DFT results

## electron-impact cracking of GeH(OH)3 gas to Ge(OH)3⁺ + H + 2e⁻
PBE0-D3(BJ)//ωB97X-D3(BJ) results
remark: not checked against measurements
thermodynamic threshold (T = 0 K): 11.07 eV